DFT results

With PET-OMAD-S (machine-learned potential), we obtain for ordered Ta₀.₅Nb₀.₅As (No. 166) an energy of formation of -0.15 eV per atom.